Formula; Case; Functional; Result
second saddle point along the reaction coordinate for Ge–Si cleavage by OH⁻ in water (SiGe modeled as a GeH2(SiH3)-SiH3 cluster); "2 further explicit waters, etchant at 1 mol/L, direct path with no adduct; at this point: H transfer"; ωB97M-V/SMD//B3LYP-D4; "IAO charge on the central Ge atom 0.63 e; leaving Si atom charge (IAO) 0.03 e"
second intermediate in the aqueous cleavage of the Ge-Ge bond of Ge(OH)3-GeH3 (a cluster model of germanium) by HF2⁻ with NH4⁺; "3 further explicit waters, etchant at 1 mol/L, its parts already together, associative path; at this point: with the bond broken and a new group on the center"; ωB97M-V/SMD//B3LYP-D4; "IAO charge on the central Ge atom 1.84 e; leaving Ge atom charge (IAO) -0.37 e; Wiberg index of the Ge–F bond just formed 0.63"